At the DFT-r2SCAN level, orthorhombic InLa (Cmcm, orthorhombic) shows a width of the photon-energy range with hyperbolic dispersion of 0.00 eV and a mean interband ε″ (800–2500 nm) of 42. At the DFT-r2SCAN level, monoclinic Sn<sub>4</sub>PdCa (P2<sub>1</sub>/m, monoclinic) shows a width of the photon-energy range with hyperbolic dispersion of 0.00 eV and a mean interband ε″ (800–2500 nm) of 59. At the DFT-r2SCAN level, rhombohedral Ga<sub>3</sub>Rh<sub>2</sub>Li<sub>3</sub> (R3m, rhombohedral) shows a width of the photon-energy range with hyperbolic dispersion of 0.00 eV and a mean interband ε″ (800–2500 nm) of 45. According to DFT-r2SCAN, tetragonal Al<sub>4</sub>Ga<sub>2</sub>Ca (P4<sub>2</sub>/mnm, tetragonal) has a width of the photon-energy range with hyperbolic dispersion of 0.00 eV and a mean interband ε″ (800–2500 nm) of 60. At the DFT-r2SCAN level, tetragonal Al<sub>3</sub>ZnAu<sub>4</sub>Sr<sub>2</sub> (P-4m2, tetragonal) shows a width of the photon-energy range with hyperbolic dispersion of 0.00 eV and a mean interband ε″ (800–2500 nm) of 42. According to DFT-r2SCAN, orthorhombic In<sub>3</sub>IrNb<sub>12</sub> (Pmmm, orthorhombic) has a width of the photon-energy range with hyperbolic dispersion of 0.00 eV and a mean interband ε″ (800–2500 nm) of 60. At the DFT-r2SCAN level, orthorhombic Ga<sub>2</sub>In<sub>6</sub>Mg (Immm, orthorhombic) shows a width of the photon-energy range with hyperbolic dispersion of 0.00 eV and a mean interband ε″ (800–2500 nm) of 79. At the DFT-r2SCAN level, tetragonal PdRhSrGe<sub>2</sub> (I-4m2, tetragonal) shows a width of the photon-energy range with hyperbolic dispersion of 0.00 eV and a mean interband ε″ (800–2500 nm) of 25.